First-principles data

According to ωB97M-V/SMD//B3LYP-D4 with no outer waters, [Ti(H2PO4)(OH)(H2O)4]+ in water (octahedral, doublet, ligand bound by 1 phosphoryl O, protonated at phosphoryl O ×2; ligand, in any protonation state: phosphate) has an IAO-derived charge on the titanium atom of 1.38 e, a partial charge of the coordinated H2PO4 group in the intrinsic atomic orbital basis of -0.62 e, a q_IAO(OH ligand) of -0.39 e, a mean IAO partial charge on the H₂O ligands of 0.16 e, an IAO charge on the most positive H of 0.441 e and a spin density condensed to the titanium atom of 0.99. According to ωB97M-V/SMD//B3LYP-D4 with no outer waters, [TiO(C3H4O3)(OH)2]²⁻(aq) (distorted trigonal bipyramidal, singlet, ligand bound by 1 alcohol O and 1 carboxyl O; ligand, in any protonation state: L-lactate) has an IAO-derived charge on the titanium atom of 1.37 e, an intrinsic atomic orbital charge on the L-lactate ligand of -1.36 e, a mean q_IAO per OH ligand of -0.56 e, an oxo oxygen partial charge from intrinsic atomic orbital analysis of -0.88 e and an IAO charge on the most positive H of 0.386 e.